Task: estimate the r²SCAN+rVV10 with independent particles and HSE06's gap, at long wavelengths result for orthorhombic HfLi₂Cs₂Te₄ (C222, No. 21) (gap: HSE06, wavelength: 589, thickness: 500).
Answer: n(0) (IPA) 2.23 and static birefringence Δn (IPA) 0.009

Task: estimate the r²SCAN+U with independent particles and HSE06's gap, at long wavelengths result for thortveitite-type manganese pyrovanadate (gap: HSE06, wavelength: 589, thickness: 500).
Answer: n(0) (IPA) 2.33 and static birefringence Δn (IPA) 0.168